Simulation summary

## V2WSi3Ge3 (C2, #5)
vdW-DF3-opt1 results
remark: doubtful: it includes the strain energy of another functional's geometry
energy of mixing ΔE_mix (reference states: V2WSi6 and V2WGe6, both in space group C222): 31.08 meV atom⁻¹

## V2WSiGe5 (P1)
vdW-DF3-opt1 results
remark: doubtful: it includes the strain energy of another functional's geometry
energy of mixing ΔE_mix (reference states: V2WSi6 and V2WGe6, both in space group C222): 15.34 meV atom⁻¹